DFT results

| crystal | space group | method | result |
|---|---|---|---|
| LaCe3O4Br4 | Amm2 | r²SCAN+rVV10 | formation energy relative to the convex hull 0.0 meV atom⁻¹; atomization energy per atom 6.13 eV atom⁻¹; mass per unit volume 6.27 g/cm³ |
| Sr2UZrO6 | P21/c | r²SCAN+U | formation energy relative to the convex hull 27 meV atom⁻¹; mass per unit volume 6.65 g/cm³ |